First-principles data

cubic PaNaO3 (Pm-3m); hybrid DFT (HSE06); theoretical band gap 4.67 eV
rhombohedral Nb6SrK2Cl18 (R-3), start: r²SCAN; GW (G0W0@r2SCAN); theoretical band gap 2.37 eV
monoclinic CoZn7Cd24O32 (Cm); hybrid DFT (HSE06); theoretical band gap 0.00 eV
monoclinic VBiSb14Te24 (Cm); hybrid DFT (HSE06); theoretical band gap 0.00 eV
monoclinic SnHgAg2Te2Se2 (C2); hybrid DFT (HSE06); theoretical band gap 0.45 eV
trigonal FeNi8Tl7Na8F48 (P312); hybrid DFT (HSE06); theoretical band gap 4.05 eV
Cd2Tl5 (I4/mmm); r2SCAN+rVV10; theoretical band gap 0.00 eV
monoclinic Pb4NaK7Cl16 (Cm); DD-r2SCANH with spin-orbit coupling; theoretical band gap 5.35 eV
monoclinic Ta4Bi8AcY3O28 (P2/m); r2SCANh; theoretical band gap 3.33 eV
monoclinic Al2Ge2O7 (C2/c); hybrid DFT (HSE06); theoretical band gap 5.56 eV
ZnBeO2 (I-42d); hybrid DFT (HSE06); theoretical band gap 4.61 eV
HfZr2N4 (Cmcm); hybrid DFT (HSE06); theoretical band gap 0.72 eV
cubic Co16Ti7SrGe8 (Fm-3m); DFT (r2SCAN); theoretical band gap 0.00 eV
tetragonal ZrCu4S4 (I-42m); DFT (r2SCAN); theoretical band gap 0.77 eV
tetragonal Cu2KSe2 (I4/mmm); r2SCAN+rVV10; theoretical band gap 0.00 eV
rhombohedral KNbO3 (R3m); DD-r2SCANH with spin-orbit coupling; theoretical band gap 4.33 eV